Q: What does r²SCAN+U (on a learned potential's structures, which DFT didn't relax again where its forces were small, with any size correction from that potential's own relaxations) give for La$_2$BaO$_4$ in R$\bar{3}$m, #166 (ion: O, by: vacancy, directions: 1)?
A: The O vacancy migration barrier along the lowest-energy path is 0.70 eV.

Q: What does r²SCAN give for ZrAs in Cmcm (remark: the magnetic order is undecided)?
A: The maximum on-site magnetic moment is 0.10 Bohr magnetons, the J$_s$ is 0.05 T, the magnitude of the spin polarization at the Fermi level is 13 % and the energy advantage of parallel spin alignment over the best alternative arrangement is 1 meV per magnetic atom.

Task: estimate the RPA, on RPBE's structures result for a (101) slab of AlZn$_5$Ti$_2$ in I4/mmm, #139 (sites: 2).
Answer: ΔE$_{ads}$ of CO at the RPA level -1.17 eV

Q: What does r²SCAN+rVV10 give for Ta$_3$Bi$_2$RbCs$_2$O$_{12}$ in Cm, #8?
A: The heat of formation is -2.44 eV atom⁻¹.

Task: estimate the r²SCAN result for a (11$\bar{1}$) slab of W$_2$ZnCaNa$_8$N$_8$ in C2, #5 (remark: may be polar).
Answer: surface formation energy 0.66 J/m2

Q: What does HSE give for Mg$_3$B$_2$N$_4$ in C222, #21?
A: The heat of formation is -0.93 eV atom⁻¹.

Task: estimate the r²SCAN+rVV10 result for Ga$_6$InNi$_8$Nb in Pm$\bar{3}$m, #221.
Answer: heat of formation -0.30 eV atom⁻¹

Q: What does r²SCAN+rVV10 give for a (0001) slab of Nb$_2$CBi$_2$ in R$\bar{3}$m, #166?
A: The surface formation energy is 0.20 J/m2.

Q: What does r²SCAN+D4 give for Bi$_4$Se in R$\bar{3}$m, #166?
A: The magnetization M is 0.00 μB per atom.

Task: estimate the r²SCANh result for BaLaCuTiO6 in P4/mmm (species: O2, start: crystal) (remark: the crystal is unstable).
Answer: decomposition energy per O$_2$ released -0.40 eV per molecule

Task: estimate the r²SCAN result for Cu$_2$PoO$_4$ in I4$_1$/a, #88.
Answer: B$_0$ 179 GPa

Task: estimate the r²SCAN result for Ti$_3$BaN$_4$ in P4/nmm, #129.
Answer: magnetization M 0.00 μB per atom

Q: What does r²SCAN+rVV10 give for PtRbCsGe$_2$ in P$\bar{1}$, #2?
A: The average volume per atom is 30.6 Å3/atom.

Task: estimate the r²SCAN result for ZnBeCo$_2$ in P4/mmm, #123.
Answer: calculated bandgap energy 0.00 eV

Q: What does r²SCAN give for the (001) surface of Y3Zr2Sn2Sb in I4/mmm (remark: on the Y side of (001), next to Y)?
A: The CH$_4$ dissociated-state energy with the fragments next to each other (r2SCAN meta-GGA) is 0.85 eV.

Q: What does r²SCAN give for a (01$\bar{1}$3) slab of Zr$_5$Pt$_2$N$_4$ in P$\bar{3}$m1, #164?
A: The surface formation energy is 1.47 J/m2.

Task: estimate the r²SCAN+rVV10 result for the (01-15) surface of Sb7Te in R-3m.
Answer: electron work function 4.43 eV

Q: What does GGA-PBEsol give for CoSe in R3m, #160?
A: The density ρ is 7.78 g/cm3, the ΔE vs. competing phases is 69 meV per atom and the density of states at the Fermi energy is 0.77 per eV per atom.
Experimentally, CoSe (hexagonal, P63/mmc) has a density of 7.65 g/cm³ (298 K).

Task: estimate the HSE result for BeMgGe$_2$As$_4$ in I$\bar{4}$, #82.
Answer: calculated bandgap energy 1.27 eV

Q: What does r²SCAN+rVV10 give for (N2O)(CF4)2(PF5)5 in R3m?
A: The single-particle level of the hole polaron measured from the VBM is 0.70 eV and the hole self-trapping energy is 0.33 eV.

Q: What does r²SCAN give for a neutral K vacancy in CsKSi2 in R3?
A: The change in net spin moment caused by a single vacancy is 1 Bohr magnetons.

Q: What does r²SCAN give for Ga$_2$IrHf$_6$ in I4/mcm, #140?
A: The G is 32 GPa and the modulus of elasticity is 88 GPa.

Task: estimate the r²SCAN result for the (102) surface of Zr2Se3S3 in P21/m.
Answer: surface formation energy 0.19 J/m2

Q: What does r²SCAN give for a (132) slab of InIr$_2$LaN in Cmcm, #63?
A: The surface formation energy is 1.18 J/m2.